First-principles data

HSE06+D3(BJ) run on Bi3AsS2Se4 [Cm] finished: calculated energy band gap = 0.58 eV
DFT-r2SCAN run on PtAs₂ [#15] finished: calculated energy band gap = 0.83 eV; vs experimental value: PtAs2 (Pa-3): band gap = 0.8 eV (polycrystal, thermal gap, approximate, sintered sample, from 700-1000 K data, resistivity vs temperature)
DD-RSH-CAM run on La₂Zr₂O₇ [#12] finished: calculated energy band gap = 7.17 eV
HSE12s run on LiAg₂SbS₄ [#82] finished: calculated energy band gap = 2.17 eV